First-principles data

r²SCAN run on alpha-Al₂O₃, Si_O center, +4 charge state, Si relaxes to an interstitial-like position next to the vacated site finished: Si displacement from the ideal lattice site = 1.17 Å